{"formula": "a free-standing (001) film of 6 cation layers cut from polar orthorhombic (Pca21) HfO2", "case": "polar axis c, 1×2 cell, with 2 × (OH⁻ added on the positive face and H⁺ added on the negative face) per 52 Å² cell", "xc": "r²SCAN on r²SCAN+rVV10 geometries", "remark": "not checked against measurements; sensitive to the arrangement of H", "E_vac(P+ face) − E_vac(P− face) [eV]": 1.07}
{"formula": "substrate-free Hf0.5Zr0.5O2 film with a thickness of 10 cation layers, cut parallel to the (011) plane of the polar Pca21 crystal", "case": "polar axis c, Hf and Zr in alternate planes, bare", "xc": "r²SCAN+rVV10", "remark": "not checked against measurements; it may have no barrier to the lower form; only metastable", "E_vac(P+ face) − E_vac(P− face) [eV]": -2.46}
{"formula": "substrate-free ZrO2 film with a thickness of 8 cation layers, cut parallel to the (101) plane of the polar Pca21 crystal", "case": "polar axis c, with 1 × (O replaced by NH) on each face per 37 Å² cell", "xc": "r²SCAN+rVV10", "remark": "not checked against measurements; it may have no barrier to the lower form; sensitive to the arrangement of H; only metastable", "E_vac(P+ face) − E_vac(P− face) [eV]": -2.28, "Δ(E_vac − E_VBM) relative to the bare film (bulk VBM, mean of the two faces) [eV]": -0.22}